Calculated properties

1. LiYS$_{2}$ (R$\bar{3}$m), neutral Cu interstitial, 28-atom cell: DFT-PBEsol maximum host-atom displacement Δr$_{max}$ 0.358 angstrom
2. GaBNSb (P3m1), neutral N interstitial, 36-atom cell: DFT-PBEsol maximum host-atom displacement Δr$_{max}$ 0.620 angstrom
3. NaBiF6 (Fm-3m), neutral Bi interstitial, 32-atom cell: DFT-r2SCAN maximum host-atom displacement Δr$_{max}$ 0.454 angstrom
4. MgTaNbO$_{6}$ (P4$_{2}$nm), neutral Nb antisite on the Ta site, 36-atom cell: DFT-PBE (remark: doubtful: the cells may differ in a second way, such as a distortion that only some of them made, so their differences needn't come from the stated change) maximum host-atom displacement Δr$_{max}$ 0.188 angstrom
5. NaCuO (I4/mmm), neutral O vacancy, 36-atom cell: DFT-PBEsol maximum host-atom displacement Δr$_{max}$ 0.157 angstrom
6. ordered K$_{0.5}$Li$_{0.5}$Ti$_{2}$O$_{4}$ (F$\bar{4}$3m), neutral O self-interstitial, 28-atom cell: DFT-PBE maximum host-atom displacement Δr$_{max}$ 1.319 angstrom
7. SrSnP (P4/nmm), neutral Sn self-interstitial, 24-atom cell: DFT-PBEsol maximum host-atom displacement Δr$_{max}$ 1.263 angstrom
8. dititanium carbide (Ti$_{2}$C) (Fd$\bar{3}$m), neutral C self-interstitial, 24-atom cell: DFT-PBEsol maximum host-atom displacement Δr$_{max}$ 0.063 angstrom
9. bct carbon (I4/mmm), neutral C self-interstitial, 32-atom cell: DFT (LDA) maximum host-atom displacement Δr$_{max}$ 0.628 angstrom
10. zinc-blende CdSe (F-43m), neutral O interstitial, 32-atom cell: DFT-PBE maximum host-atom displacement Δr$_{max}$ 0.747 angstrom
11. indium nitride (InN) (F$\bar{4}$3m), neutral In self-interstitial, 32-atom cell: DFT-PBEsol maximum host-atom displacement Δr$_{max}$ 1.915 angstrom
12. MoAlB MAB phase, neutral Al vacancy, 30-atom cell: DFT-r2SCAN maximum host-atom displacement Δr$_{max}$ 0.229 angstrom
13. rhombohedral antimony(III) telluride (R$\bar{3}$m), neutral Sb self-interstitial, 35-atom cell: r2SCAN+D3(BJ) maximum host-atom displacement Δr$_{max}$ 0.960 angstrom
14. Bi$_{2}$SO$_{5}$ (Aem2), neutral H interstitial, 32-atom cell: PBE+D3(BJ) maximum host-atom displacement Δr$_{max}$ 1.016 angstrom
15. 6H-zinc sulphide (P6$_{3}$mc), neutral Zn self-interstitial, 36-atom cell: DFT (LDA) maximum host-atom displacement Δr$_{max}$ 0.124 angstrom
16. titanium monosilicide (TiSi) (Cmmm), neutral H interstitial, 32-atom cell: DFT-r2SCAN maximum host-atom displacement Δr$_{max}$ 0.384 angstrom